DFT results

* ordered Na0.75Li0.25O (No. 8): r2SCAN meta-GGA mean distance from Li to its 5 nearest neighbours 2.211 Å, mean distance from Na to its 5 nearest neighbours 2.285 Å